Simulation summary

formula  symmetry  method  formation energy [eV per atom]  experiment
Ni4CoSb4Te  P3m1  r2SCAN meta-GGA  -0.16  -
Mo2MnO4  Fd-3m  r2SCAN+U  -1.98  -
SnScNaO4  Pmc2_1  r2SCAN meta-GGA  -2.58  -
SrIr4Ge4  P4/mmm  r2SCAN meta-GGA  -0.41  -
Sc3BaS4  R-3m  r2SCAN meta-GGA  -2.12  -
Ru2GeSi  P2_1  r2SCAN meta-GGA  -0.45  -
Hf5O2  C2/c  r2SCAN meta-GGA  -1.64  -
PdBa2H4  P2_1/m  r2SCAN+rVV10  -0.60  -
Si4O7Te  Cmc2_1  r2SCAN meta-GGA  -2.60  -
Ni6CdZnB4  Cm  r2SCAN meta-GGA  -0.23  -
Ta3Sc2KO2N3  P3m1  r2SCAN meta-GGA  -1.98  -
Ag35La  P4/mmm  r2SCAN meta-GGA  0.01  -
Pb2AlNi5  I4/mmm  r2SCAN meta-GGA  -0.10  -
TaSn8Ti2GaO16  C222  r2SCAN+U  -2.11  -
IrBi7Ag8Cs16Br48  I4/m  HSEsol  -1.22  -
KBa2NbO6  C2/c  r2SCAN meta-GGA  -2.59  -
CsTaW3Se2S6  P63/mmc  r2SCAN+rVV10  -1.05  -
Ti3O2N2  Cmmm  r2SCAN meta-GGA  -2.44  -
Be2Sn3Se3S3Cl4  P2/m  r2SCAN meta-GGA  -0.91  -
AlFeTh  P-62m  r2SCAN meta-GGA  -0.19  -
Al2Rh3Ta  P4/mmm  r2SCAN meta-GGA  -0.97  -
Sn9Pd6Zr5  R3m  r2SCAN meta-GGA  -0.64  -
alpha-diplatinum silicide  -  r2SCAN meta-GGA  -0.77  formation enthalpy = -213 kJ/mol (298 K)
Be2CaN2  I4/mcm  r2SCANh  -1.25  -